Simulation summary

r²SCAN predicts that CaPbF4 (P4/mmm) has a VRH shear modulus G of 32.87 GPa, a Hill-averaged Young's modulus of 87.10 GPa, a highest zone-center phonon frequency of the computed cell of 371.6 cm⁻¹, an energy of mixing ΔE_mix (reference states: CaF₂ and PbF₂, both in space group Fm-3m) of 19.63 meV/atom, a Poisson's ratio νH in the Hill approximation of 0.325 and a longitudinal acoustic velocity (polycrystalline average) of 4.664 km s⁻¹. PET-OMAD-S (machine-learned potential) predicts that Mg₆GeO₈ (Fm-3m) has a VRH shear modulus G of 103.7 GPa, a Hill-averaged Young's modulus of 250.2 GPa, a stiffness matrix element C11 of 255.6 GPa, a stiffness matrix element C12 of 85.85 GPa, a stiffness matrix element C44 of 118.5 GPa and a Poisson's ratio νH in the Hill approximation of 0.207. PET-OMAD-S (machine-learned potential) gives GaIn₂BAs₄ (Pmm2) a VRH shear modulus G of 34.03 GPa, a Hill-averaged Young's modulus of 87.24 GPa, a Poisson's ratio νH in the Hill approximation of 0.282, a Vickers hardness HV from an empirical formula of 5.138 GPa, a longitudinal acoustic velocity (polycrystalline average) of 4.480 km s⁻¹ and a S-wave velocity of the polycrystalline material of 2.469 km s⁻¹. SevenNet-0 (machine-learned potential) predicts that Ag₅W (R32) has a VRH shear modulus G of 28.24 GPa, a Hill-averaged Young's modulus of 77.94 GPa, a stiffness matrix element C11 of 143.8 GPa, a stiffness matrix element C12 of 95.89 GPa, a stiffness matrix element C13 of 84.55 GPa and a stiffness matrix element C33 of 157.4 GPa. PET-MAD-S 1.6 (machine-learned potential) gives Fr2K4I4BrCl (Cm) a VRH shear modulus G of 5.66 GPa, a Hill-averaged Young's modulus of 14.43 GPa, a highest zone-center phonon frequency of the computed cell of 133.0 cm⁻¹, a Poisson's ratio νH in the Hill approximation of 0.275, a longitudinal acoustic velocity (polycrystalline average) of 2.222 km s⁻¹ and a S-wave velocity of the polycrystalline material of 1.238 km s⁻¹. PET-OMAD-S (machine-learned potential) predicts that PdPt₄ (R-3m) has a VRH shear modulus G of 45.01 GPa, a Hill-averaged Young's modulus of 127.5 GPa, a stiffness matrix element C11 of 337.7 GPa, a stiffness matrix element C12 of 219.8 GPa, a stiffness matrix element C13 of 209.3 GPa and a stiffness matrix element C33 of 337.6 GPa. SevenNet-l3i5 (machine-learned potential) predicts that BiIn₃Sb₄O₁₂ (P1) has a VRH shear modulus G of 15.65 GPa, a Hill-averaged Young's modulus of 37.82 GPa, a highest zone-center phonon frequency of the computed cell of 665.5 cm⁻¹, a Poisson's ratio νH in the Hill approximation of 0.208, a longitudinal acoustic velocity (polycrystalline average) of 2.820 km s⁻¹ and a S-wave velocity of the polycrystalline material of 1.712 km s⁻¹. PET-MAD-S 1.6+D3(BJ) (machine-learned potential) gives LaSc2F3At6 (Cm) a VRH shear modulus G of 12.82 GPa, a Hill-averaged Young's modulus of 33.67 GPa and a Poisson's ratio νH in the Hill approximation of 0.314. SevenNet-l3i5 (machine-learned potential) predicts that Ca2SnGeTe4 (P2/m) has a VRH shear modulus G of 21.77 GPa, a Hill-averaged Young's modulus of 54.75 GPa, a Poisson's ratio νH in the Hill approximation of 0.258, a longitudinal acoustic velocity (polycrystalline average) of 3.625 km s⁻¹, a S-wave velocity of the polycrystalline material of 2.072 km s⁻¹ and a Debye temperature (elastic) of 215.9 K. Stillinger-Weber (force field) gives Zn₂HgCd₃Te₆ (Cm) a VRH shear modulus G of 19.15 GPa, a Hill-averaged Young's modulus of 50.46 GPa, a Poisson's ratio νH in the Hill approximation of 0.317, a longitudinal acoustic velocity (polycrystalline average) of 3.393 km s⁻¹, a S-wave velocity of the polycrystalline material of 1.756 km s⁻¹ and a Debye temperature (elastic) of 184.4 K. SevenNet-l3i5 (machine-learned potential) gives SnPb2O6 (C2/m) a VRH shear modulus G of 30.53 GPa, a Hill-averaged Young's modulus of 81.54 GPa, a highest zone-center phonon frequency of the computed cell of 629.0 cm⁻¹, an energy of mixing ΔE_mix (reference states: PbO₂ and SnO₂, both in space group C2/m) of 9.196 meV/atom, a Poisson's ratio νH in the Hill approximation of 0.336 and a longitudinal acoustic velocity (polycrystalline average) of 3.933 km s⁻¹. MEAM (force field) predicts that NiMn₂Cr (Fm-3m) has a VRH shear modulus G of 34.60 GPa, a Hill-averaged Young's modulus of 96.80 GPa, a stiffness matrix element C11 of 166.7 GPa, a stiffness matrix element C12 of 156.3 GPa, a stiffness matrix element C44 of 91.97 GPa and a Poisson's ratio νH in the Hill approximation of 0.399. PET-MAD-S 1.6 (machine-learned potential) predicts that Al₃ScInN₅ (R3m) has a VRH shear modulus G of 74.58 GPa, a Hill-averaged Young's modulus of 195.4 GPa, a stiffness matrix element C11 of 308.1 GPa, a stiffness matrix element C12 of 108.8 GPa, a stiffness matrix element C13 of 82.69 GPa and a stiffness matrix element C33 of 383.7 GPa. MACE-MPA-0 (machine-learned potential) predicts that CdAgLiSiSe₃Te (P1) has a VRH shear modulus G of 12.77 GPa, a Hill-averaged Young's modulus of 33.98 GPa, a Poisson's ratio νH in the Hill approximation of 0.330, a longitudinal acoustic velocity (polycrystalline average) of 3.260 km s⁻¹, a S-wave velocity of the polycrystalline material of 1.641 km s⁻¹ and a Debye temperature (elastic) of 182.3 K. MACE-MPA-0 (machine-learned potential) gives Cd₃MgS₃Te (Pmn2₁) a VRH shear modulus G of 14.81 GPa, a Hill-averaged Young's modulus of 40.02 GPa, a Poisson's ratio νH in the Hill approximation of 0.352, a longitudinal acoustic velocity (polycrystalline average) of 3.851 km s⁻¹, a S-wave velocity of the polycrystalline material of 1.842 km s⁻¹ and a Debye temperature (elastic) of 203.5 K. GGA-PBEsol gives VTlF3 (Pm-3m) a VRH shear modulus G of 20.90 GPa, a Hill-averaged Young's modulus of 57.87 GPa, a highest spin magnetic moment among all atomic sites of 2.312 μ_B, a Poisson's ratio νH in the Hill approximation of 0.384, a longitudinal acoustic velocity (polycrystalline average) of 3.903 km s⁻¹ and a S-wave velocity of the polycrystalline material of 1.693 km s⁻¹.